| Formula | Symmetry | Functional | Result |
|---|---|---|---|
| Mn2RuO6 | P42/mnm | DFT-r2SCAN | magnetic moment 0.44 Bohr magnetons per atom |
| Li3SbS4 | P-43m | DFT-HSE06 | calculated band-gap energy 3.92 eV |